DFT results

RhPtSiAs (Pmn21) was studied in r2SCAN meta-GGA, where its shear modulus G equals 63 GPa and its elastic modulus equals 169 GPa.